Calculated properties

Zn4Ga5Al2 (C2/m), (100) surface, 10.4 Å film by r²SCAN (remark: doubtful: it includes the strain energy of another functional's geometry) => surface energy σ 0.47 J/m^2